Within DFT (r2SCAN), pyrochlore NaSbO3 is found to have a formation energy of -1.75 eV atom⁻¹.

Within DFT (r2SCAN), Hf2Ta4Rh5Ir2Sb7 (No. 1) is found to have a formation energy of -0.72 eV atom⁻¹.

Within DFT (r2SCAN), the tantalum silicide Ta49Si23 (No. 89) is found to have a rigidity modulus of 116 GPa and a Young's modulus of 298 GPa.

A (0001) slab of calcium lead bismuth telluride Ca3Pb3Bi6Te16 (No. 166) was studied in r2SCAN+rVV10, where its workfunction equals 5.58 eV.